DFT-PBEsol gives the neutral boron interstitial (B_i) in Ga3U (space group Pm-3m) (32-atom cell) a density of states N(E) averaged over approximately E_F ± 0.4 eV of 1.222 states/eV per atom, a total magnetization of the cell of 0.000 μ_B and a maximum spin magnetic moment on a single atom of 1.935 μ_B.
r²SCAN+D4 gives a neutral missing barium atom (VBa) in Cu2BaS2 (space group Pnma) (40-atom cell, from the pure elements) a ΔE_f of 4.63 eV.
DFT-r2SCAN gives zinc on the indium site (ZnIn) in GaIn3Mg2O8 (space group R-3m) (1 in 12) an a of 6.232 Å, a c-axis lattice parameter of 15.09 Å, an average distance from the impurity site to the 6 nearest atoms of 2.090 Å and a lattice volume change on a per-atom basis of -0.999 %.
BEEF-vdW predicts that the (110) surface of Zn2Pt3 (space group P4/mmm) (7.9 Å film) has a theoretical E_gap of 0.00 eV.
DFT-PBEsol predicts that Bi3Ba2Li8Sb (space group Pm) has a direction-averaged hole mass m_h (harmonic mean) of 0.234 m_e and an energy relative to the composition-weighted average of Li4BaBi2 and Li4BaSb2 in their R-3m forms of 0.772 meV/atom.
MACE-MPA-0 (machine-learned potential) predicts that Al4NiCo5Ta2 (space group I4/mmm) has a cell volume per atom of 12.6 A^3/atom.
HISS predicts that BaSrHfS4 (space group Cmmm) has a cell volume per atom of 26.5 A^3/atom.
optB88-vdW gives HfNiAs2 (space group Pnma) (remark: doubtful: it includes the strain energy of another functional's geometry) a ΔH_f of -0.57 eV atom⁻¹.
DFT-PBEsol predicts that a neutral missing oxygen atom (VO) (2-fold site) in EuSeO3Cl (space group Pnma) (24-atom cell) has an average outward breathing displacement of the defect's nearest neighbours of 0.108 Å and a largest atomic shift in the host crystal of 0.459 Å.
r²SCAN+rVV10 gives Hf substituting for In (6-fold site) in Pt2In3 (space group P-3m1) (1 in 18) a density of states N(E) averaged over approximately E_F ± 0.4 eV of 0.254 states/eV per atom.
DFT-PBEsol predicts that titanium on the platinum site (TiPt) in NiAs-type SnPt (space group P6_3/mmc) (1 in 16) has a density of states N(E) averaged over approximately E_F ± 0.4 eV of 0.426 states/eV per atom.
DFT-HSE06 predicts that the (11-20) surface of NiPtCoFe (space group R3m) (6.5 Å film) (remark: doubtful: the k-mesh, or the interpolation on it, may be too coarse) has a workfunction of 4.38 eV.
DFT-PBEsol predicts that the (001) surface of Sn3Nb2 (space group Cmce) (14.2 Å film) has a surface energy of 1.56 J/m2.
HISS predicts that the (010) surface of Cs2WO2F4 (space group C2/m) (6.1 Å film) has an EA of 1.88 eV.
r²SCAN+rVV10 gives HfGeO4 (space group P2_1/c) a direction-averaged hole mass m_h (harmonic mean) of 1.811 m_e.
r²SCAN+D3(BJ) gives a neutral missing palladium atom (VPd) (next to 6 In and 6 Pd) in InPd2 (space group C2/m) (36-atom cell, Pd-rich) (remark: doubtful: it includes the strain energy of another functional's geometry) a ΔE_f of 1.60 eV.
DFT-HSE06 predicts that a neutral missing zirconium atom (VZr) (15-fold site) in IrZr3N (space group Cmcm) (30-atom cell, from the pure elements) (remark: doubtful: it includes the strain energy of another functional's geometry) has a ΔE_f of 4.41 eV.
HISS predicts that a neutral S vacancy (site 1 of 4) in Hf3Zr2S8Te2 (space group P-3m1) (45-atom cell) has a density of states N(E) averaged over approximately E_F ± 0.4 eV of 0.233 states/eV per atom.
MACE-MPA-0 (machine-learned potential) gives Ag6AsPO8 (space group R3) a transverse wave speed c_T in a polycrystalline solid of 1.332 km/s and a Debye temperature from elastic constants of 182.4 K.
DFT (LDA) gives a neutral Cu vacancy in Cu3PS4 (space group P-43m) (32-atom cell) a density of states N(E) averaged over approximately E_F ± 0.4 eV of 0.358 states/eV per atom.
MACE-MPA-0 (machine-learned potential) predicts that Ni4PtFeMn2 (space group P-1) has a cell volume per atom of 12.3 A^3/atom.
DFT-PBEsol predicts that ZrZn2Ge2 (space group Cmcm) has a cell volume per atom of 16.2 A^3/atom.
DFT-PBEsol predicts that yttrium on the scandium site (YSc) (site 2 of 4) in Ag2CoSc6 (space group Amm2) (1 in 18) (remark: doubtful: it relaxed to a cell whose proportions differ from the given one's by over 8%) has a substitution energy of 0.20 eV.
DFT-PBEsol predicts that a neutral missing gallium atom (VGa) (site 3 of 3) in AlGa5Mg6 (space group Immm) (36-atom cell, from the pure elements) has a ΔE_f of 1.09 eV.